Crystal  Space group  Functional  Average static dielectric constant  Average polar optical phonon energy ħω_po [meV]  Mean energy of the phonon modes ⟨E$_{ph}$⟩ [meV]
AsGa$_4$P$_3$  #215  r2SCAN  11.8  46  29